Computed values

Calculations on the reaction Hf-O + H2S → Hf-SH + H-O of one molecule with one Hf-O bond in a-HfSiO₄ (local geometry of one 2 Å bond selected for an energetically low transition state: target Hf linked to 6 O, outgoing O to 1 Si and 1 Hf at 164° relative to the reacting bond) with PBE0-D3(BJ) on r²SCAN+rVV10 geometries (remark: a learned potential made the glass) yield a computed electronic gap of the cell at k = 0 before the gas molecule enters of 6.72 eV and a computed Γ-point band gap of the supercell in the pre-reaction complex of 6.64 eV. Calculations on the reaction Ga-O + H2S → Ga-SH + H-O of one molecule with one Ga-O bond in a-Ga₂O₃ (at one Ga–O–Ga bridge of 103° chosen for a low-energy transition state and product, scissile bond 1.79 Å, 4 O around the attacked Ga, 2 Ga around the leaving O) with PBE0-D3(BJ) on r²SCAN+rVV10 geometries (remark: a learned potential made the glass; the molecule falls apart with next to no barrier; the attacked bond doesn't fully break) yield a computed Γ-point band gap of the product supercell of 3.54 eV. Calculations on the reaction Mg-O + HF → Mg-F + H-O of one molecule with one Mg-O bond in a-MgAl₂O₄ (for one 2.12 Å Mg–O bond giving a low product, where the attacked Mg has 5 O nearest neighbours and the leaving O has 1 Al and 3 Mg at 83°, 88° and 128° to the bond) with PBE0-D3(BJ) on r²SCAN+rVV10 geometries (remark: a learned potential made the glass) yield a computed electronic gap of the cell at k = 0 before the gas molecule enters of 6.06 eV. Calculations on the reaction Si-C + H2S → Si-SH + H-C of one molecule with one Si-C bond in amorphous SiOCN with 11% H (modelled as Si40O40N18C10H14) (at one 2.03 Å bond picked for a low transition state, with the attacked Si bonded to 1 O, 1 N and 2 C, and the leaving C to 4 Si at angles of 99°, 115° and 116° to the bond) with PBE0-D3(BJ) on r²SCAN+rVV10 geometries (remark: the glass is a bond-switching model; the highest of 2 saddles) yield a computed Γ-point band gap of the cell at the transition state of 4.16 eV. With PBE0-D3(BJ) on r²SCAN+rVV10 geometries, we obtain for the reaction Si-O + H2 → Si-H + H-O of one molecule with one Si-O bond in a-La₂Si₂O₇ (reaction at Si in 4-fold O coordination, cleaving a representative 1.63 Å bond to O that is linked to 1 Si and 2 La at 103° and 134° to the cleaved bond) (remark: a learned potential made the glass; the highest of 2 saddles) a computed Γ-point band gap of the cell at the transition state of 5.42 eV. With PBE0-D3(BJ) on r²SCAN+rVV10 geometries, we obtain for the reaction Si-O + HCl → Si-Cl + H-O of one molecule with one Si-O bond in densified amorphous SiO2 (at one 1.63 Å bond picked as typical, with the attacked Si bonded to 4 O, and the leaving O to 2 Si at an angle of 124° to the bond) (remark: the glass is a bond-switching model; the attacked bond doesn't fully break) a computed Γ-point band gap of the cell at the transition state of 7.01 eV and a computed Γ-point band gap of the product supercell of 7.30 eV. With PBE0-D3(BJ) on r²SCAN+rVV10 geometries, we obtain for the reaction Sn-O + NH3 → Sn-NH2 + H-O of one molecule with one Sn-O bond in a-SnO₂ (one bond chosen for product stability, 2.04 Å long, coordination 6 O at the attacked Sn and 2 Sn at the leaving O, angle at that O 141°) (remark: a learned potential made the glass) a computed electronic gap of the cell at k = 0 before the gas molecule enters of 3.08 eV, a computed Γ-point band gap of the supercell in the pre-reaction complex of 2.94 eV, a computed Γ-point band gap of the cell at the transition state of 2.75 eV and a computed Γ-point band gap of the product supercell of 2.97 eV. With PBE0-D3(BJ) on r²SCAN+rVV10 geometries, we obtain for the reaction As-Se + NH3 → As-NH2 + H-Se of one molecule with one As-Se bond in a-As₂Se₃ (single typical site: bond length 2.5 Å, As under attack with 3 Se neighbors, departing Se with 2 As neighbors and a bond angle of 88°) (remark: a learned potential made the glass) a computed electronic gap of the cell at k = 0 before the gas molecule enters of 2.62 eV and a computed Γ-point band gap of the supercell in the pre-reaction complex of 2.60 eV.